| Compound | Space group | Theory | Theoretical energy gap [eV] |
|---|---|---|---|
| Li4 O5 U1 | I4/m, #87 | HSE | 4.03 |
| ordered NbO$_2$Br$_{0.5}$Cl$_{0.5}$ | Pmn2$_1$, #31 | HSE | 2.74 |